Computed values

We ran PBEsol on iron vanadium oxide (Fe₂V₂O₇) (C2/c) and found that its density of states within about 0.4 eV of the Fermi energy is 0.460 states/eV per atom, its spin polarisation in the vicinity of the Fermi level is -97.70 % and its maximum atom-resolved spin moment is 3.323 μB.
We ran v2-sregTM on Al₂In₃B₂N₇ (I4mm) (under 3 GPa) and found that its density of states within about 0.4 eV of the Fermi energy is 0.126 states/eV per atom.
We ran OFR2 on BaTiRuO6 (P-31m) and found that its density of states within about 0.4 eV of the Fermi energy is 0.794 states/eV per atom.
When SnIn₂GeTe₄ (P-1) (chemically ordered, P2/m) is calculated with r2SCAN, the density of states within about 0.4 eV of the Fermi energy is 0.368 states/eV per atom.
When TaWCo₄ intermetallic (P-3m1) is calculated with PBEsol, the density of states within about 0.4 eV of the Fermi energy is 1.462 states/eV per atom, the polycrystalline shear modulus in the Voigt-Reuss-Hill approximation is 130.5 GPa, the elastic constant C11 is 513.1 GPa, the elastic constant C12 is 199.3 GPa, the elastic constant C13 is 182.3 GPa and the elastic constant C33 is 508.1 GPa.
We ran HSE06 on IrCo6Ag5 (Cmmm) and found that its density of states within about 0.4 eV of the Fermi energy is 0.290 states/eV per atom, its spin polarisation in the vicinity of the Fermi level is -30.93 % and its maximum atom-resolved spin moment is 2.151 μB.
When HfZr6In (Amm2) (+1.6% uniaxial strain along [001], other dimensions held) is calculated with r2SCAN, the density of states within about 0.4 eV of the Fermi energy is 1.172 states/eV per atom, the strain-induced change in total energy is 3.006 meV atom⁻¹ and the σ (uniaxial, tension positive) is 2.525 GPa.
We ran HSE06 on Sc₄WMn₅ intermetallic (P4/mmm) (non-spin-polarized) and found that its density of states within about 0.4 eV of the Fermi energy is 0.792 states/eV per atom.